DFT results

Q: What does (RPA+rSE)@PBEsol//r2SCAN+rVV10 give for the reaction HBr(g) → HBr(surface, split or whole) on initially clean MgO(100) with 0.7 adsorbed HBr molecules per nm² (lateral cell area of 1.41 nm²) (remark: not checked against measurements)?
A: The mean reaction energy (from zero up to this coverage) is -1.26 eV.

Task: estimate the r2SCAN result for InGaZnO4:Ge (R3m, 25% substitution on the Zn site, [Ge] = 3.1×10²¹ cm⁻³) (host crystal with unmixed Ga and Zn layers at its undoped r2SCAN lattice constants, regularly spaced neutral dopants, without spin-orbit effects) (remark: not checked against measurements).
Answer: Fermi level above the conduction band edge (undoped host with as many electrons in jellium) 2.722 eV

Q: What does CCSD(T)//PBE0-D3(BJ) give for the gas-phase reaction AlMe2Cl + NH3 → AlMeCl(NH2) + CH4 (remark: not checked against measurements; the barrier from the reactants' complex may be much higher)?
A: The activation enthalpy at 298 K (one step, from separated reactants) is 20.2 kJ/mol.

Task: estimate the PBEsol on HSE06 geometries result for Mg on a lattice site in silicon (charge +1, spin 3/2, about Td symmetry, nucleus: Si with 4 Si at 2.33 to 2.36 Å, 3.9 Å from the atom with the most spin, mean of 12 alike) (remark: a mean over unlike nuclei or directions; the isotropic part lacks core polarization).
Answer: isotropic ²⁹Si hyperfine coupling a 0.47 MHz and axial ²⁹Si hyperfine coupling b (A∥ = a + 2b) -1.02 MHz

Task: estimate the transition-state theory on HSE06-D3(BJ)//r2SCAN+rVV10 with a ωB97M-V cluster correction result for the etch step (*O)3Si(SH) + HCl(g) → (*O)2SiCl(SH) + *OH (HCl breaking the Si-O back bond) on α-cristobalite SiO2(101) with 4.9 single silanols per nm² (1.63 nm² cell) (remark: r2SCAN+rVV10 missed its lab check on barriers).
Answer: log10 of the rate of crossing the barrier in s⁻¹ (from the gas at 1 Torr, per free site, 25 °C) -23.3, log10 of the rate of crossing the barrier in s⁻¹ (from the gas at 1 Torr, per free site, 250 °C) -12.3, log10 of the rate of crossing the barrier in s⁻¹ (from the gas at 1 Torr, per free site, 600 °C) -6.3, log10 of the rate constant of crossing the barrier in s⁻¹ (from the adsorbed state, 25 °C) -19.7, log10 of the rate constant of crossing the barrier in s⁻¹ (from the adsorbed state, 250 °C) -5.8 and log10 of the rate constant of crossing the barrier in s⁻¹ (from the adsorbed state, 600 °C) 1.5

Task: estimate the PBE0-D3(BJ)//ωB97X-D3(BJ) result for gaseous AlMe(AsH3) (name: (arsine)(methyl)aluminium) (remark: not checked against measurements; more diffuse functions might bind the anion more; the ion is at best metastable).
Answer: adiabatic electron affinity 0.29 eV and anion vertical detachment energy 0.44 eV

Task: estimate the LC-ωPBE-D3(BJ)/SMD//B3LYP-D4 result for the aqueous cleavage of the B-N bond of B(OH)2-NHBH2 (a cluster model of boron nitride) by HF2⁻ (3 additional explicit H₂O, etchant at 1 mol L⁻¹, associative reaction path) (remark: this method missed its lab check).
Answer: Gibbs energy of the reactant complex relative to the separated reactants (25 °C) 21.6 kJ/mol, Gibbs energy of the first transition state relative to the separated reactants (B-F forms, 25 °C) 56.3 kJ/mol, Gibbs energy of the first intermediate relative to the separated reactants (adduct, 25 °C) 31.7 kJ/mol, Gibbs energy of the second transition state relative to the separated reactants (H transfer, 25 °C) 66.8 kJ/mol, Gibbs energy of the second intermediate relative to the separated reactants (adduct, 25 °C) 63.6 kJ/mol and Gibbs energy of the product complex relative to the separated reactants (25 °C) -22.6 kJ/mol

Q: What does HSE06 on r2SCAN geometries give for an O atom (neighbours In at 2.15 Å (which has 5 O), In at 2.17 Å (5 O), In at 2.18 Å (5 O), In at 2.19 Å (6 O); 2.79 Å from the defect) at an O vacancy (charge +1; the missing O was bonded to 2 In, 1 Ga and 1 Zn; nearest metals Zn at 2.1 Å, In at 2.2 Å, In at 2.3 Å, Ga at 2.5 Å and In at 3.3 Å) in amorphous In-Ga-Zn oxide (In:Ga:Zn = 1:2:1) (remark: a learned potential made the glass; this form is never the stable one in HSE06)?
A: The net s spin on the atom (in its PAW sphere) is 0.007 electrons and the net p spin on the atom (in its PAW sphere) is 0.037 electrons.

Q: What does rev-vdW-DF2 give for the surface reaction CH3NCCH_ads → CH3N_ads + CHC_ads on RuAl(100), Al termination?
A: The C-N distance in the transition state (breaking bond) is 2.17 Å, the magnitude of the transition state's imaginary frequency (rigid slab) is 130 cm-1, the net Bader charge on the adsorbate in the transition state is -2.76 e and the zero-point correction to the forward barrier is -0.10 eV.

Task: estimate the HISS result for an O vacancy near the interface of amorphous ZrO2 on amorphous Al2O3 (5.7 Å into the amorphous ZrO2 from interface 1, at a site bonded to 3 Zr, Fermi level at the VBM of amorphous ZrO2, against O2 molecules) (remark: one site in one model; not checked against measurements).
Answer: formation energy (charge +1) 1.09 eV and formation energy (charge 0) 6.24 eV

Q: What does r2SCAN-D4//ωB97X-D3(BJ) give for the gas-phase dissociative ionization e⁻ + InMe(dmp) → InMe + dmp⁺ (rearranged) + 2 e⁻ (dmp: 3-dimethylaminopropyl) (remark: not checked against measurements)?
A: The thermochemical threshold energy at 0 K is 6.63 eV.

Q: What does r2SCAN+rVV10 give for the (001) surface of non-polar orthorhombic (Pbcn) Hf0.5Zr0.5O2 (with water at a chemical potential of -1.5 eV from a free molecule's energy at 0 K, lowest termination found) (remark: not checked against measurements)?
A: The water coverage is 7.1 H2O per nm².

Task: estimate the transition-state theory on optB88-vdW//r2SCAN+rVV10 result for the reaction N-[C6H12BO2]* + MoO2Cl2 → N-MoOCl2(O[C6H12BO2])* at a full inhibitor layer of pinacolborane (bound by HBpin + H* → BC6H12O2* + H2; 1.7 per nm²), less one molecule per cell, on non-crystalline Si3N4 with 4.3 surface NH2 and 4.3 surface NH per square nanometer (at a gas pressure of 10 Pa, in a 1.16 nm² simulation cell) (remark: not checked against measurements; its edge-sharing tetrahedra may be unusually reactive; one patch of a glass that a learned potential made; the slab has a lower form; with estimated vibrations).
Answer: log10 of the rate constant of the reaction from the adsorbed state in s⁻¹ (400 °C) -3.6

Task: estimate the r2SCAN+rVV10 result for wurtzite Al0.67Sc0.33N with 8.33% Ga on the cation sublattice ((0001) film, εxx = εyy = +1%, single SQS cell (Al28Sc16Ga4N48)) (remark: not checked against measurements).
Answer: longitudinal sound speed along c at open circuit 8.38 km/s

Task: estimate the r2SCAN+rVV10 result for the reaction Hf* + 2 Ga(CH3)3(g) → [2 Ga in Hf's place, with 2 CH3 adsorbed]* + Hf(CH3)4(g) at a top Hf atom (originally bonded to 6 O) on bare (-111) surface of monoclinic HfO2 (lateral cell area of 1.31 nm²) (remark: not checked against measurements).
Answer: reaction energy of the conversion 3.03 eV

Q: What does LDA give for tetragonal P42/nmc ZrO2 co-doped with V on 12.5% of cation sites and N on 6.25% of anion sites (stress-free, Zr28V4O60N4 SQS supercell, one configuration) (remark: the same calculation in r2SCAN+rVV10 missed its lab check; the tetragonal cell is distorted, and is tetragonal only on average)?
A: The mean static permittivity (at fixed strain) is 36.8, the lowest principal static permittivity (at fixed strain) is 21.5, the middle principal static permittivity (at fixed strain) is 41.1 and the highest principal static permittivity (at fixed strain) is 47.7.

Task: estimate the ωB97M-V/SMD//B3LYP-D4 result for the first transition state in the aqueous cleavage of the Ge-F bond of Ge(OH)3-F by acid hydrolysis with H3O⁺ (3 further explicit waters, etchant at 1 mol/L, associative path; at this point: Ge-O forms).
Answer: Ge-F Wiberg bond order (bond to the leaving group) 0.63, intrinsic atomic orbital charge on the central Ge 1.85 e, intrinsic atomic orbital charge on the leaving F -0.58 e and Ge-O Wiberg bond order (forming bond) 0.08

Task: estimate the HSE06+rVV10 on r2SCAN+rVV10 geometries result for single Li atom on freestanding 1H-MoTe2 monolayer with an Te divacancy formed by removing the top and bottom Te atoms of one column (adsorption configuration, supercell of 61 atoms excluding the adatom).
Answer: highest filled level relative to the vacuum (on the atom's side) -4.85 eV and lowest empty level relative to the vacuum (on the atom's side) -3.75 eV

Q: What does DLPNO-CCSD(T)/CBS//B3LYP-D4 plus ωB97M-V/SMD solvation give for Ge–H bond scission by OH⁻(aq) in the SiGe model cluster Ge(SiH3)(OH)2–H (3 additional explicit H₂O, etchant at 1 mol L⁻¹, associative reaction path) (remark: this method missed its lab check)?
A: The Gibbs energy of the reactant complex relative to the separated reactants (25 °C) is 13.6 kJ/mol, the Gibbs energy of the first transition state relative to the separated reactants (Ge-O forms and H transfer, 25 °C) is 35.8 kJ/mol, the Gibbs energy of the first intermediate relative to the separated reactants (adduct, 25 °C) is 31.5 kJ/mol, the Gibbs energy of the second transition state relative to the separated reactants (Ge-H breaks, 25 °C) is 98.3 kJ/mol, the Gibbs energy of the second intermediate relative to the separated reactants (with the bond broken and a new group on the center, 25 °C) is 89.4 kJ/mol and the Gibbs energy of the third transition state relative to the separated reactants (H transfer, 25 °C) is 96.3 kJ/mol.

Task: estimate the HSE06 (partly with r2SCAN force constants) + T-matrix and Boltzmann transport result for O at the P position in zinc-blende aluminum phosphide (F-43m, no. 216) (charge state -1, off-center O, free-carrier scattering neglected, defect concentration 1×10²⁰ cm⁻³) (remark: the same calculation in r2SCAN missed its lab check on dopants that give free carriers).
Answer: mean phonon-defect scattering rate from the mass change alone (1 THz) 0.010 ns⁻¹, mean phonon-defect scattering rate from the mass change alone (1.5 THz) 0.054 ns⁻¹, mean phonon-defect scattering rate from the mass change alone (2 THz) 0.18 ns⁻¹, mean phonon-defect scattering rate from the mass change alone (3 THz) 1.2 ns⁻¹, mean phonon-defect scattering rate from the mass change alone (4 THz) 5.9 ns⁻¹ and mean phonon-defect scattering rate from the mass change alone (6 THz) 15 ns⁻¹

Q: What does ωB97M-V//PBE0-D3(BJ) give for gaseous Ta(OH) (remark: spin-orbit coupling is treated only roughly)?
A: The energy of the quintet relative to the triplet is 59.8 kJ/mol and the energy of the broken-symmetry singlet relative to the triplet is 35.7 kJ/mol.

Q: What does ωB97M-V//r2SCAN+rVV10 give for NH3 adsorbed on bare zinc-blende ZnS(110) (0.82 intact molecules per nm²) (remark: the same calculation in r2SCAN+rVV10 missed its lab check)?
A: The adsorption energy (negative if bound) is -1.28 eV.

Q: What does RPBE give for interfacial C in the Rh(111)/Ti-TiN(111) coincidence interface (Ti-terminated TiN) (solute coverage 1 atom per 1.00 nm², 16:13 coincidence cell, 13.9° rotation, TiN strained -0.4% and -0.4%) (remark: the same calculation in r2SCAN missed its lab check; an idealized interface, with no sites tried inside the TiN; the conductor would break within itself first)?
A: The Rice-Wang change in the work of separation per solute atom (negative if embrittling) (solute on the TiN fracture surface) is -0.19 eV.

Q: What does HSE06 give for wurtzite AlN with Ca on 4.17% of the cation sites and Ta on 2.08% of the cation sites (stress-free, one quasi-random Al45Ca2TaN48 cell) (remark: not checked against measurements)?
A: The lattice constant a is 3.142 Å and the lattice constant c is 5.001 Å.

Task: estimate the B3LYP-D4/C-PCM with no outer waters result for the [Ce(C6H5O2)(H2O)7]²⁺ complex in water (capped square antiprismatic, doublet, ligand bound by 1 phenolic O and 1 phenolic OH, protonated at coordinated phenolic O; ligand, in any protonation state: catecholate).
Answer: highest harmonic wavenumber 3841 cm-1

Q: What does transition-state theory on RPBE with PBEsol's prefactor give for a single Mo atom adsorbed on the Rh(111) surface at a biaxial tensile strain of 3% (remark: not checked against measurements)?
A: The rate per path of hopping in the easiest direction (25 °C) is 85000 s⁻¹, the rate per path of hopping in the easiest direction (100 °C) is 2.9e+06 s⁻¹, the rate per path of hopping in the easiest direction (250 °C) is 1.6e+08 s⁻¹ and the rate per path of hopping in the easiest direction (400 °C) is 1.5e+09 s⁻¹.

Q: What does LC-ωPBE-D3(BJ)/SMD//B3LYP-D4 give for the neutral aqueous hydrolysis of SiH3-Cl at the Si–Cl bond (3 additional explicit water molecules, pure water, associative mechanism) (remark: this method missed its lab check; the change with temperature is unreliable)?
A: The log10 of the Eyring rate per bond in s⁻¹ (80 °C, in pure water) is 8.5 and the log10 of the Eyring rate per bond in s⁻¹ (160 °C, in pure water) is 8.0.

Q: What does HISS give for the N_O defect in a-In-Ga-Zn-O with a cation ratio of In:Ga:Zn = 1:1:2 (O site originally coordinated by two Zn (1.92, 1.95 Å) and one In (2.11 Å), Fermi level at the CBM, referenced to ½N2 and ½O2) (remark: a learned potential made the glass; not checked against measurements, and a related check on crystals missed; one site in one model; includes a lasting rearrangement of the glass)?
A: The formation energy (charge +1) is 5.37 eV.

Q: What does HSE06+rVV10 on r2SCAN+rVV10 geometries give for one copper atom on an unsupported 1T-TiS2 monolayer with two sulfur vacancies, one on each side, at the closest possible distance (remark: the same calculation in r2SCAN+rVV10 missed its lab check; includes a lasting relaxation of the sheet; the empty opening is metastable)?
A: The binding energy (at its deepest site, against the free atom, positive if bound) is 3.17 eV, the energy relative to the free atom (at the transition state for passing through) is -2.32 eV, the energy relative to an adatom on the pristine sheet (at its deepest site) is -0.33 eV and the energy relative to an adatom on the pristine sheet (at the transition state for passing through) is 0.52 eV.

Task: estimate the dielectric-dependent range-separated hybrid r2SCAN result for Cu on Mo's site in free-standing monolayer 2H-MoTe2.
Answer: most stable charge with Fermi level in mid gap 0.00 e, highest stable charge 1 e and lowest stable charge -2 e

Task: estimate the rev-vdW-DF2 result for cyclic CH(SiCl2)CHCHCHCH adsorbed on the Si-terminated TiSi(210) surface (lattice parameters b < c < a) (remark: this method missed its lab check).
Answer: formation energy (against HCl(g), SiH4(g), CH4(g) and H2(g)) 2.24 eV

Q: What does RPBE//rev-vdW-DF2 give for the reaction SiF2I2* → SiF2I* + I* on Ni/Si-terminated NiSi(111)?
A: The energy of the transition state relative to the gas-phase reactant is 0.59 eV.